First-principles data

Calculations on an O atom (bonded to 1 Ga and 2 Zn; 3.12 Å from the defect) at an O vacancy (charge 0; the missing O was bonded to 2 Ga and 1 Zn; nearest metals Ga at 1.4 Å, Zn at 1.9 Å, Ga at 2.0 Å, Ga at 3.3 Å and Ga at 3.4 Å) in amorphous Ga-Zn oxide (Ga:Zn = 1:1) with DFT-r2SCAN (remark: not checked against measurements; a learned potential made the glass; with the core hole its sign may differ) yield an O 1s binding energy shift without final-state effects, relative to the O average in the defect-free film of -0.48 eV and an initial-state O 1s core-level binding energy shift relative to the same atom in the defect-free structure of -0.13 eV.
Calculations on gaseous CF3CF=CH2 (name: 2,3,3,3-tetrafluoropropene) with binary-encounter-Bethe (BEB) theory on G0W0 levels//ωB97X-D3(BJ) (remark: not checked against measurements) yield a total ionisation cross section σ_ion for 100 eV electrons of 10.0 Å², a total ionisation cross section σ_ion for 200 eV electrons of 9.04 Å², a total ionisation cross section σ_ion for 500 eV electrons of 5.88 Å² and a total ionisation cross section σ_ion for 1000 eV electrons of 3.72 Å².
Calculations on a Ga atom (bonded to 4 O at 1.76 to 2.14 Å) in amorphous Ga2O3 (non-defective cell, melt-quench realization 5) with DFT-r2SCAN (remark: such values missed their lab check; a learned potential made the glass) yield a quadrupole interaction constant C_Q of the ⁷¹Ga nucleus of 39.5 MHz and an asymmetry parameter η of the electric field gradient tensor of 0.65.
Calculations on the elementary step HCOOH* → HCO* + OH* over Ir(111) in the presence of 7.8 preadsorbed CO species per nm² (1.03 nm² surface supercell) with r2SCAN+rVV10//rev-vdW-DF2 (remark: the same calculation in rev-vdW-DF2 missed its lab check on clean surfaces' barriers; the layer rearranges into a higher form than its reference, and a lower one may exist; any barrier to entering the layer is left out) yield a transition-state level on the energy profile, with the gas-phase reactant as zero of -0.21 eV.
Calculations on an osmium dopant on a zirconium site in monoclinic zirconium oxide (charge -2, atom: O with 3 Zr at 2.13 to 2.29 Å and 1 Os at 2.32 Å, 2.3 Å from the defect) with HSE06 ΔSCF on r2SCAN geometries (remark: such values missed their lab check) yield an O 1s binding energy shift with respect to the corresponding site in the pristine bulk of -0.84 eV and a ΔE_B(O 1s) relative to the perfect-crystal O site average of -0.59 eV.
Calculations on CHCNH2 adsorbed on Al/Cu-terminated θ-CuAl2(101) with rev-vdW-DF2 (remark: this method missed its lab check) yield an adsorption energy E_ads (negative = bound) of -2.52 eV and a ΔE_form with CH4, NH3 and H2 gases as the energy reference of 2.57 eV.
With PBE0-D3(BJ)//ωB97X-D3(BJ) (ωB97X-V for some structures), we obtain for the gas-phase oxidative addition of H2O to RuCl4 to form RuH(OH)Cl4 (remark: the same calculation in ωB97M-V missed its lab check on transition metals' reaction enthalpies; a ground state's spin is unsure; a structure keeps a stray imaginary mode; spin-contaminated; a species has a lower, rearranged form; the path may end in a higher isomer of the product) a ΔH_rxn at 298 K of 242.8 kJ/mol.
Calculations on gaseous YCp2Br⁻ (doublet, anion of: bromobis(cyclopentadienyl)yttrium) with ωB97X-D3(BJ) yield a shortest centre–ligand Y–C bond distance of 2.620 angstrom, a maximum centre-to-ligand Y–C distance of 2.654 angstrom, a distance between Y and Br of 2.731 angstrom, a minimum bromine–yttrium–cyclopentadienyl angle of 111 deg, a max ∠(Br–Y–Cp) of 112 deg and a centroid–Y–centroid angle of the Cp rings of 132 deg.
With DFT-r2SCAN, we obtain for a Ga atom (bonded to 4 O; 3.00 Å from the defect) at an O vacancy (charge +2; the missing O was bonded to 3 Ga; nearest metals Ga at 1.9 Å, Ga at 2.2 Å, Ga at 2.3 Å, Ga at 3.0 Å and Ga at 3.5 Å) in amorphous Ga-Zn mixed oxide with a molar Ga-to-Zn ratio of 5:1 (remark: not checked against measurements; a learned potential made the glass; without the cell's charged background, about 0.2 eV higher per unit of positive charge; with the core hole its sign may differ) a Ga 1s binding energy shift without final-state effects, relative to the Ga average in the defect-free film of 0.23 eV and an initial-state Ga 1s core-level binding energy shift relative to the same atom in the defect-free structure of 0.18 eV.
Calculations on Nb-doped Ru(0001)/bcc Ta(110) coincidence interface (one solute per 0.76 nm² of interface, lattice-matched at 6:5 surface cells with a 19.5° twist, mismatch strain of 0.2% and -1.8% taken up by Ta) with RPBE (remark: the same calculation in r2SCAN missed its lab check; an idealized interface, with no sites tried inside the Ta; the conductor would break within itself first) yield a Rice-Wang strengthening energy per solute atom (positive = strengthening, negative = embrittling), solute remaining on the Ta surface of 1.76 eV.
With transition-state theory on HSE06-D3(BJ)//r2SCAN+rVV10, we obtain for the reaction Cl* + H* → HCl(g) (recombinative desorption) at neighbouring atoms of two dimers in one row (Ge-Cl and Ge-H) on otherwise clean Ge(001)-2×1 in which one Ga atom replaces the first atom's dimer partner (surface cell area 2.56 nm²) (remark: r2SCAN+rVV10 missed its lab check on barriers; the saddle may be that of another motion) a log10[k(300 °C)/s⁻¹] of -2.2, a log10[k(400 °C)/s⁻¹] of 0.3 and a log10[k(500 °C)/s⁻¹] of 2.1.
With DFT-r2SCAN, we obtain for an O atom (bonded to 1 In, 1 Ga and 1 Zn; 3.78 Å from the defect) at an O vacancy with one H 3.5 Å away (charge -1; as H on metal; the missing O was bonded to 1 Ga and 3 Zn; the metals nearest to the vacant site are Zn at 1.5 Å, Ga at 1.7 Å, Zn at 2.0 Å, In at 3.3 Å and Ga at 3.5 Å) in amorphous oxide with a metal composition of In:Ga:Zn = 3:2:1 (remark: not checked against measurements; a learned potential made the glass; metals trap two of the electrons, and in HSE06 such forms are almost never as stable as charge +1; without the cell's charged background, about 0.2 eV higher per unit of positive charge; with the core hole its sign may differ) an O 1s binding energy shift without final-state effects, relative to the O average in the defect-free film of 0.45 eV and an initial-state O 1s core-level binding energy shift relative to the same atom in the defect-free structure of 0.05 eV.
Calculations on interstitial H in amorphous In-Ga-Zn oxide (In:Ga:Zn = 10:1:1) (177-atom sample no. 7, Fermi level at the conduction band minimum, against ½H2) with DD-PBE0 (remark: a learned potential made the glass; not checked against measurements) yield a site-minimum formation energy, charge +1 of -1.28 eV.
Calculations on a pair made of a tantalum dopant on a hafnium site and an interstitial hydrogen atom in monoclinic hafnium dioxide (charge +1, spin 1/2, about C1 symmetry, nucleus: Hf with 7 O at 2.04 to 2.24 Å, 3.37 Å from the atom with the most spin) with DD-PBE0 on HSE06 geometries (remark: hardly checked against measurements for such a metal; this charge is never the stable one; the isotropic part lacks core polarization) yield a ¹⁷⁷Hf isotropic hyperfine parameter a_iso of 23.7 MHz and a ¹⁷⁷Hf anisotropic hyperfine parameter b (A∥ = a + 2b) of -0.52 MHz.
Calculations on Al_Hf in an amorphous HfO2/amorphous SiO2 stack between TiN(001) electrodes with 1.7 excess O per nm² (9.3 Å from the electrode's outer plane at interface 1 (with the amorphous HfO2) and 2.9 Å from the boundary between the oxides, in the amorphous HfO2, at a site bonded to 7 O, 8.6×10¹³ per cm²) with DFT-r2SCAN (remark: one site in one model) yield an electron transfer to the electrode from the defect (QTAIM/Bader), number of electrons of -0.49, a Bader partial charge of Al of 2.59 e and a shortest interatomic distance from the Al atom to a bonded neighbor, O of 1.780 angstrom.
Calculations on TiF4 adsorbed on Si-terminated C54-TiSi2(111) precovered with 13.2 F per nm² (1.36 nm² cell) with r2SCAN+rVV10//rev-vdW-DF2 (remark: the same calculation in rev-vdW-DF2 missed its lab check on clean surfaces; the surface itself rearranges; the layer rearranges into a lower form than its reference; an adsorbed state may be short-lived; the layer has a lower arrangement that the search missed; the search may have missed a lower arrangement of the layer; may include a further rebuilding of the surface; the layer is metastable) yield an adsorption energy E_ads (negative = bound) of -0.41 eV and an E_ads − E_ads(clean surface), positive if weaker of -0.13 eV.
Calculations on the gas-phase ligand-exchange reaction In(CH3)F2 + Al(CH3)3 → In(CH3)2F + Al(CH3)2F with PW6B95-D3(BJ)//ωB97X-D3(BJ) (remark: not checked against measurements) yield a ΔH_rxn at 298 K of -119.8 kJ/mol.
With DFT-PBEsol, we obtain for Sr/Nb co-doped orthorhombic Pbcn HfO2 with 3.12% Sr and 6.25% Nb on the cation sites (fully relaxed, single Hf29Nb2SrO64 SQS) (remark: not checked against measurements) an energy above the polar orthorhombic phase (Pca2_1) of 56.7 meV per formula unit.
With HISS, we obtain for H interstitial in amorphous Ga-Sn-O (Ga:Sn = 1:1) (E_F = E_CBM, μ = ½E(H2)) (remark: a learned potential made the glass; not checked against measurements; some of its traps are shallow in r2SCAN, and may ionise in a larger cell) a σ(E_f) over sites, q = -1 of 0.41 eV.
Calculations on the elementary step cyclo[CH(SiI2)CHCHCHCH]* → cyclo[CH(SiI)CHCHCHCH]* + I* on tetragonal MoSi2(110) with mixed Mo/Si termination with RPBE//rev-vdW-DF2 (remark: the saddle has no imaginary mode on a rigid slab) yield an activation energy from the adsorbed reactant of 0.69 eV.
Calculations on a free-standing (110) film of 10 cation layers cut from zinc blende (F-43m) ZnO (indexed on a 4.5 × 4.5 × 4.5 Å cell, 2×2 cell, with 3 HF taken up on each face per 58 Å² cell) with r2SCAN+rVV10 (remark: not checked against measurements) yield an average cation Bader charge in cation layer 1 from the surface (averaged over both surfaces) of 1.35 e, an average cation Bader charge in cation layer 2 from the surface (averaged over both surfaces) of 1.27 e, an average cation Bader charge in cation layer 3 from the surface (averaged over both surfaces) of 1.26 e, an average cation Bader charge in cation layer 4 from the surface (averaged over both surfaces) of 1.26 e and an average cation Bader charge in cation layer 5 from the surface (averaged over both surfaces) of 1.26 e.
Calculations on a substitutional lithium dopant in carbon (Fd-3m) (spin-polarized, total moment 1 μB at charge state -2 and 0 μB at charge state -3) with HSE06 + one-dimensional multiphonon theory (remark: an unsure charge correction; other routes probably dominate; the repulsion is overstated; such values missed their lab check badly, and real capture can be far faster) yield an electron capture cross section by direct multiphonon emission at room temperature for the defect in charge state -2 of 1.5e-24 cm², an electron capture cross section by direct multiphonon emission at 450 K for the defect in charge state -2 of 2.3e-23 cm² and a C_n (300 K, direct multiphonon capture, defect charge q = -2 before capture) of 2.6e-17 cm³/s.
Calculations on cleavage of bromine from surface-bound SiBr3, with SiBr2 and Br both staying adsorbed, on Mo5Si3(110) terminated by silicon with harmonic transition-state theory on rev-vdW-DF2 (remark: this method missed its lab check on barriers; further bonds break past the saddle) yield a base-10 logarithm of the forward reaction rate constant in s⁻¹ at 200 °C of 11.3, a base-10 logarithm of the forward reaction rate constant in s⁻¹ at 300 °C of 11.5, a base-10 logarithm of the forward reaction rate constant in s⁻¹ at 400 °C of 11.7 and a log10 of the backward rate constant in site⁻¹ s⁻¹ at 300 °C and unit coverages of 2.8.
With DFT-HSE06, we obtain for C on Si's site near the interface of SiO2 on 4H-SiC(11-20) (0.9 Å into the 4H-SiC from interface 1, at a site bonded to 3 C + 1 O) (remark: one site in one model; this method missed its lab check) an ε(0/-1) − E_VBM, 4H-SiC of 3.10 eV, a 0/-1 transition level below the CBM of 4H-SiC of 0.03 eV, a thermodynamic charge-state transition energy (0/-1) measured from the valence band top of amorphous SiO2 of 5.51 eV and an E_C − E_t (0/-1, a-SiO2) of 1.96 eV.